Computed values

Task: estimate the LAK on r2SCAN geometries result for an O atom (bonded to 2 In and 1 Zn at 1.95 to 2.13 Å) in amorphous InGaZnO4 (cooled at 270 K/ps) (defect-free, quenched sample 5) (remark: such values missed their lab check; a learned potential made the glass).
Answer: ¹⁷O quadrupolar coupling constant C_Q 4.82 MHz